PBE+D2 predicts that VMoCo₂Ni₂ in C2 (remark: doubtful: it includes the strain energy of another functional's geometry) has an enthalpy of mixing ΔH_mix from the C2/m end members VMoNi₄ and VMoCo₄ of 10.55 meV per atom.